Simulation summary

Al replacing Ni at the coincidence interface joining the Si-terminated (111) face of NiSi2 to the N-terminated (111) face of TiN (one solute atom per 0.88 nm², with TiN strained -2.8% and -2.8% to fit a 7:12 surface-cell match at 10.9° rotation) was studied in r2SCAN meta-GGA (remark: not checked against measurements; an idealized interface, with no sites tried inside the TiN; may not be fully relaxed; the conductor would break within itself first; the fracture surfaces are metastable), where its free-surface segregation energy from a substitutional site in bulk NiSi2 (negative if bound) (solute on the TiN fracture surface) equals -2.78 eV.